Task: estimate the r2SCAN result for Mn4Co3Ni3Si2 [P-6m2].
Answer: compression modulus 162 GPa

Q: What does r2SCAN give for Sr₂PdGa₃ [P-6m2, no. 187]?
A: The compression modulus is 51 GPa.

Task: estimate the r2SCAN result for Gd3Cu3Sb4 [I-43d].
Answer: compression modulus 80 GPa

Q: What does r2SCAN give for Mg₂PtO₄ [Imma, no. 74]?
A: The compression modulus is 156 GPa.